Simulation summary

ZrV₂B₂ in I4/mmm
functional: LDA
density of states within about 0.2 eV of the Fermi level: 0.510 states/eV per atom